Calculated properties

Crystal & Space group & System & Functional & Remark & Result & expt. \\
\hline
5-layer stack of WSe2 in AbA BcB CaC AcA CbC stacking & - & atomic planes listed from the bottom, A/B/C for anions and a/b/c for cations & HSE06 on r2SCAN+rVV10 geometries & not checked against measurements & valence-band maximum (VBM) at Γ vs. vacuum above the slab -5.295 eV; proportion of the valence-band-edge state localised in layer 1 from the bottom 2 %; proportion of the valence-band-edge state localised in layer 2 from the bottom 16 %; proportion of the valence-band-edge state localised in layer 3 from the bottom 37 %; proportion of the valence-band-edge state localised in layer 4 from the bottom 35 %; proportion of the valence-band-edge state localised in layer 5 from the bottom 10 % & - \\
W⁺ + Cl⁻ ion-pair channel in gas-phase electron–WCl collisions & - & - & PBE0-D3(BJ)//ωB97X-D3(BJ) & not checked against measurements; includes a large, rough spin-orbit shift & thermochemical threshold E_th(0 K) 8.48 eV & - \\
dicobalt hexacarbonyl tert-butylacetylene adsorbed on Si(111), with one CH3 on each top Si atom & - & non-dissociative adsorption, θ = 0.87 nm⁻² & r2SCAN+rVV10 & - & net Bader charge of the adsorbate -0.03 e; vacuum level shift upon adsorption 0.25 eV & - \\
amorphous indium-zinc oxide (1:1 In:Zn) & - & O atom (bonded to 4 In at 2.12 to 2.32 Å), defect-free quenched configuration #4 & HSE06 on r2SCAN geometries & such values missed their lab check; a learned potential made the glass & ¹⁷O quadrupolar coupling constant C_Q -1.71 MHz & - \\
SiO2 on 4H-SiC(11-20) & - & C atom (bonded to 1 O at 1.45 Å and 3 Si at 1.86 to 1.92 Å; 2.2 Å from the defect's centre; 0.7 Å into the 4H-SiC from the interface) at a Si dangling bond (backed by three C) with added F (charge 0; 0.2 Å into the 4H-SiC from the interface) in a stack & r2SCAN ΔSCF on HSE06 geometries & atoms' shifts narrowly missed their lab check; one small model of the interface & C 1s BE shift (reference: mean peak position inside defect-free 4H-SiC) 1.68 eV & - \\
gaseous PtO & - & name: platinum monoxide & ωB97X-D3(BJ) & - & Hirshfeld partial charge on platinum 0.20 e; Hirshfeld partial charge on oxygen -0.20 e; spin population (Hirshfeld) of the platinum atom 1.05; spin population (Hirshfeld) of the oxygen atom 0.95 & - \\
reduced-density amorphous InGaZnO4 (ρ = 4.75 g cm⁻³) & - & In atom (with a share of the trapped electrons; neighbours O at 2.08, 2.17, 2.27 and 2.54 Å; nearest metal Ga at 2.61 Å; 1.46 Å from the defect) at an O vacancy (charge 0; the missing O was bonded to 2 In and 1 Ga; nearest metals In at 1.5 Å, Ga at 1.9 Å, Zn at 3.0 Å, In at 3.1 Å and Ga at 3.4 Å) & r2SCAN ΔSCF & not checked against measurements; a learned potential made the glass; includes a lasting rearrangement of the glass & In 3d binding energy relative to the average for indium in the defect-free film -0.28 eV & - \\
bixbyite indium(III) oxide & Ia-3, cubic & nearest-neighbor H_i–Zn_In pair, charge +1, spin 1/2, on the In site with 6 O at a mean 2.19 Å, about C1 symmetry, nucleus: In with 6 O at 2.14 to 2.21 Å, 2.16 Å from the atom with the most spin & r2SCAN on HSE06 geometries & the isotropic part lacks core polarization & A_iso(¹¹⁵In) -121 MHz; axial hyperfine parameter b for indium-115 (with A∥ = a + 2b) -3.29 MHz & - \\
a-TiO2 (4.1 OH/nm²) & - & bis(ethylcyclopentadienyl)ruthenium adsorbed on a full inhibitor layer of ethanol (bound by EtOH + OH* → C2H5O* + H2O; 4.1 per nm²), less one molecule per cell,, lateral cell area 1.46 nm², under 10 Pa of gas & transition-state theory on HSE06-D3(BJ)//r2SCAN+rVV10 & not checked against measurements; one patch of a glass that a learned potential made; with estimated vibrations & log10 of the equilibrium fractional coverage by the intact molecule at 250 °C, ignoring reactions -6.1 & - \\
Pd/Si-terminated Fe2P-type Pd2Si(0001) with one adsorbed F atom per cell & - & cut with its top layer 1.75 Å above the next (Pd/Si) layer, termination variant 1, 145 Å² surface cell & PBEsol + Boltzmann transport & the same calculation in r2SCAN missed its lab check on pure metals & surface diffuseness 1 − p (0 = fully specular) 0.182; Δρ·d per surface, thick-film limit 9.45 μΩ cm nm; σ_d (diffuse scattering, per defect) 17.6 Å²; resistivity-thickness product increment from surface defects, per unit areal density (1 nm⁻²), referenced to the clean surface 9.09 μΩ cm nm & - \\
gaseous Bi(NH2)3 & - & name: triamidobismuth & ωB97M-V//ωB97X-D3(BJ) & the ion is at best metastable & Bi 6p character of the excess-electron orbital in the relaxed anion 67 %; N 2p character of the excess-electron orbital in the relaxed anion 28 %; r.m.s. radius of the attached electron's orbital in the geometry-optimised anion 2.3 Å & - \\
niobium disilicide & P6422, hexagonal & (0001) slab & RPBE//rev-vdW-DF2 & not checked against measurements & vacuum work function 3.95 eV & NbSi2 (P6222): work function = 4.34 eV \\
Al(C2H5)(dmap) adsorbed on Al-terminated θ-CuAl2(001) & - & dmap: 1-dimethylamino-2-propoxide & rev-vdW-DF2 & - & ΔΦ (after minus before adsorption) at one adsorbate per 1.83 nm² -0.97 eV; highest-frequency harmonic mode of the adsorbate 3051 1/cm & - \\
Si0.5Ge0.5(100)-(2×1) with its dimer atoms each bearing one H & - & etch step (*Si)SiF3 + HF(g) + H2O(g) → *SiH + H2O(g) + SiF4(g) (HF breaking the last Si-Si back bond, with H2O as the proton's relay; once the site has reacted with 2 HF), starting site geometry: one Si bound to F (1.58 Å), F (1.59 Å), F (1.59 Å) and Si (2.33 Å), cell area: 1.22 nm² & transition-state theory on HSE06-D3(BJ)//r2SCAN+rVV10 & r2SCAN+rVV10 missed its lab check on barriers; one random arrangement of the alloy & log10 of the rate constant (s⁻¹) from the adsorbed state at 25 °C -10.9; log10 of the rate constant (s⁻¹) from the adsorbed state at 250 °C -2.0; log10 of the rate constant (s⁻¹) from the adsorbed state at 600 °C 2.7 & - \\
monoclinic hafnia & P21/c, monoclinic & nearest-neighbor Vac_O–N_O pair, -1 charge state, on the oxygen site with 4 hafnium neighbors between 2.14 and 2.25 Å & DFT (r2SCAN) & such values missed their lab check & initial-state O 1s ΔBE referenced to the defect-free host (1 atom, distance to defect center 2.8 Å, algebraic minimum over 2 nonequivalent sites at that distance) -0.39 eV; O 1s BE(defective) − BE(pristine), initial state only, single atom, higher-valued of 2 kinds of site at 2.8 Å from the defect centre -0.17 eV; initial-state chemical shift of the oxygen 1s binding energy for one atom 2.9 Å from the centre of the defect, referenced to the perfect lattice -0.14 eV; initial-state O 1s ΔBE referenced to the defect-free host (1 atom, distance to defect center 3.0 Å, algebraic minimum over 2 nonequivalent sites at that distance) -0.22 eV; O 1s BE(defective) − BE(pristine), initial state only, single atom, higher-valued of 2 kinds of site at 3.0 Å from the defect centre -0.07 eV; initial-state chemical shift of the oxygen 1s binding energy for one atom 3.1 Å from the centre of the defect, referenced to the perfect lattice -0.25 eV & - \\
Ni-site P at the (110) twin boundary in NiSi (MnP structure type) & - & 1 solute atom per 0.68 nm² & DFT (PBEsol) & not checked against measurements; the fracture surfaces are metastable & Rice-Wang strengthening energy per solute atom (positive = strengthening, negative = embrittling), solute in its most stable site on either fracture surface -2.68 eV & - \\
bare Ru(0001) substrate & - & ordered monolayer of the phosphonic acid C2H7O3P (R-PO(OH)2 → RPO3H* + ½ H2, R = ethyl), grafting density 3.97 molecules/nm², 1 per simulation cell & BEEF-vdW on rev-vdW-DF2 geometries & not checked against measurements & average reaction energy per adsorbate (uncoated surface and gas as reference, negative = favourable) -1.57 eV; surface work function prior to functionalisation 5.23 eV & - \\
Ruddlesden-Popper form of Sr4Ti3O10 & - & no external stress & r2SCAN+rVV10 & not checked against measurements & energy relative to 3 perovskite SrTiO3 + 1 rock-salt SrO -242.3 meV per formula unit & - \\
clean tungsten (110) surface & - & pentakis(dimethylamido)tantalum adsorbed on a full inhibitor layer of acetylacetone (enol) (bound by Hacac → C5H7O2* + ½ H2; 2.7 per nm²), supercell area of 1.48 nm² & rev-vdW-DF2//r2SCAN+rVV10 & not checked against measurements & molecular ΔE_ads (negative for binding) -0.66 eV & - \\
m-zirconium dioxide & - & nearest-neighbor O_i–H_i pair, charge 0, spin 1/2, about C1 symmetry, nucleus: Zr with 8 O at 2.10 to 2.40 Å, 2.21 Å from the atom with the most spin & DD-PBE0 on HSE06 geometries & this charge is never the stable one; the isotropic part is numerically unsure by about 3 MHz; the isotropic part lacks core polarization & ⁹¹Zr Fermi contact term A_iso 8.81 MHz & - \\
MoF6 adsorbed on Mo(321) precovered with 10.8 H per nm² & - & 1.11 nm² cell & optB88-vdW//rev-vdW-DF2 & the same calculation in rev-vdW-DF2 missed its lab check on clean surfaces; an adsorbed state may be short-lived; a ligand has nearly left the adsorbed molecule & adsorption energy E_ads (negative = bound) -2.52 eV & - \\
V adatom on freestanding h-BN monolayer with one B vacancy and 3 O substituents on its rim & - & adsorption site, 71-atom periodic sheet & r2SCAN+rVV10 & - & HOMO energy relative to the vacuum level on the atom's side -2.54 eV; ε_LUMO relative to E_vac on the atom's side -1.87 eV & - \\
La–Si co-doped polar o-phase Hf0.5Zr0.5O2 (Pca2_1) with La on 12.5% and Si on 6.25% of cation sites, compensated by vacancies on 3.12% of O sites & - & fully relaxed, single Hf13Zr13La4Si2O62 SQS & DFT (r2SCAN) & not checked against measurements & lattice parameter a 5.365 Å; b-axis lattice constant 5.127 Å; c-axis lattice parameter 5.143 Å & - \\
asymmetric 46.4° grain boundary (12 -11 5)/(16 -3 -5) (Σ29) in CsCl-type RuAl & - & - & DFT (PBEsol) & not checked against measurements & grain boundary formation energy 1.84 J/m² & - \\